BaAu2Sn2 in P4/nmm, (100) surface, 7.1 Å film / vdW-DF3-opt2 (remark: doubtful: it includes the strain energy of another functional's geometry) / surface formation energy: 0.79 J/m^2
La2YSb2 in P4/mbm, Sn substituting for Sb, 1 in 16 / r2SCAN+SOC (remark: doubtful: it includes the strain energy of another functional's geometry) / ΔE_sub: 0.76 eV
Pd3 Pt1 W2, (110) surface slab, film thickness ~9 Å, plane indexed on the ordered lattice / DFT-HSE06 / theoretical band gap: 0.00 eV
InSiTe3 in P-31m, Ir substituting for Si, 1 in 6 / HSE06+D3(BJ) / theoretical occupied-unoccupied gap: 0.000 eV